Computed values

crystal  symmetry  method  calculated Eg [eV]
SnGeO4  Cmmm  HSE06  2.40